Simulation summary

Calculations on the reaction Si-O + H2S → Si-SH + H-O of one molecule with one Si-O bond in organosilicate glass (SiCOH) with CH2 as a quarter of its bridges (modelled as Si32C16O48H32) (at one 1.62 Å bond picked as typical, with the attacked Si bonded to 3 O and 1 C, and the leaving O to 2 Si at an angle of 133° to the bond) with PBE0-D3(BJ) on r²SCAN+rVV10 geometries (remark: the glass is a bond-switching model) yield a calculated gap of the cell at Γ (before the molecule comes) of 7.17 eV and a calculated gap of the cell at Γ (with the molecule beside it, before it reacts) of 7.12 eV.

Calculations on the reaction GeH4(g) + NH2* → NH(GeH3)* + H2(g) (exchange with a surface group; the molecule's Ge atom gives one of its own H atoms to the leaving group, and takes the surface's) at a surface Al atom on otherwise clean AlN(10-10) (a neighbouring N bears H, 1.23 nm² cell) with r²SCAN+rVV10 (remark: not checked against measurements; the reference surface relaxed to a lower form; the surface rearranged as it relaxed) yield an adsorption energy before reaction (negative if bound) of -0.54 eV, a reaction energy (from the separated reactants to the separated products) of 0.27 eV, a reaction energy (from the separated reactants to the adsorbed products, before desorption) of -0.02 eV and a desorption energy of the gaseous product of 0.30 eV.